Simulation summary

We ran r²SCAN+rVV10 on LiLuS2 (space group R-3m) and found that its atomic volume is 19 Å3/atom.
We ran hybrid DFT (HSE06) on ordered MgPbSe1.5Te0.5 (space group P1, triclinic) and found that its atomic volume is 27 Å3/atom.
When RbTl2Tb3S6 (space group C2/m, monoclinic) is calculated with DFT (PBEsol), the atomic volume is 26 Å3/atom.
When TaV2Co5 (space group Cmmm, orthorhombic) is calculated with PET-OMat-S (machine-learned potential), the atomic volume is 12 Å3/atom.